DFT results

Formula & Symmetry & Theory & Remark & Magnetization M [μ_B/atom] \\
\hline
As2Ga2Rb3 & R-3m, no. 166 & vdW-DF-cx & - & 0.00 \\
orthorhombic GaO5ScSr2 & - & HSE06 hybrid DFT & - & 0.00 \\
Ba2CrNbO6 & P63/mmc, no. 194 & r2SCAN meta-GGA & - & 0.00 \\
lithium ditungstate & P-1, no. 2 & HSE06 hybrid DFT & - & 0.00 \\
Al2COTi4 & P-3m1, no. 164 & HSE06 hybrid DFT & - & 0.03 \\
InNi2Sc2 & P4/mbm, no. 127 & r²SCAN+rVV10 & - & 0.00 \\
BaMg2S3 & Cmcm, no. 63 & r²SCAN+rVV10 & - & 0.00 \\
GePtS & Pca21, no. 29 & HSE06 hybrid DFT & - & 0.00 \\
ThCr2Si2-type As2BaPd2 & I4/mmm, no. 139 & r2SCAN meta-GGA & - & 0.00 \\
Cu2SiSe2S & Cmc21 & B3LYP & - & 0.00 \\
Te4Ti5 & I4/m, no. 87 & r2SCAN meta-GGA & - & 0.00 \\
MgNi2Tb2 & P4/mbm, no. 127 & vdW-DF-cx & 4f moments left out & 0.00 \\
Mo3N4Zr & Pm-3m, no. 221 & r2SCAN meta-GGA & - & 0.07 \\
NaNdO2 & I41/amd & r2SCAN meta-GGA & 4f moments left out & 0.00 \\
Mn4O9Sb2 & P-3c1, no. 165 & r2SCAN meta-GGA & - & 0.00 \\
gallium(II) sulfide & R-3m, no. 166 & HSE06+D3 & - & 0.00 \\
ScRhGe & P-62m & r2SCAN meta-GGA & - & 0.00 \\
AlCo3Zr3 & Cmcm, no. 63 & r2SCAN meta-GGA & - & 0.00 \\
Al2SiTe & I-42d, no. 122 & r²SCANh & - & 0.00 \\
AlMoO4 & Cmmm, no. 65 & r²SCAN+U & - & 0.00 \\
OSe3Te & P1, no. 1 & r²SCAN+rVV10 & - & 0.00 \\
CaGe2 & P63mc & r2SCAN meta-GGA & - & 0.00 \\
Mo2O7Y2 pyrochlore & - & r2SCAN meta-GGA & - & 0.36 \\
MgMn2O8P2 & P21/c, no. 14 & r²SCAN+U & - & 0.00 \\
CaMnO2 & R-3m, no. 166 & r2SCAN meta-GGA & - & 0.00 \\
AcAl3Pt & I4mm, no. 107 & r2SCAN meta-GGA & - & 0.00 \\
Au4CaCu2 & I4/mmm, no. 139 & r2SCAN meta-GGA & - & 0.00 \\
AlCu4Pr & Cmmm, no. 65 & r2SCAN meta-GGA & 4f moments left out & 0.00 \\
ordered In0.75Ga1.25O3 & Ia-3d, no. 230 & r2SCAN meta-GGA & - & 0.00 \\
CdN2Si & Pna21, no. 33 & r2SCAN meta-GGA & - & 0.00 \\
In3S2Se2 & C2/m, no. 12 & r2SCAN meta-GGA & - & 0.00 \\
K2Ta4O11 & R-3c & r²SCANh & - & 0.00 \\